Calculated properties

RbCu2F7 (C2/c)
functional: r2SCAN
V/N: 14.2 A^3/atom

ScMgFe4 (F-43m)
functional: r2SCAN
V/N: 14.7 A^3/atom

MgZnNiTi3O9 (P3)
functional: r2SCAN+U
V/N: 10.2 A^3/atom

BaRhZn2 (R-3m)
functional: r2SCAN
V/N: 23.5 A^3/atom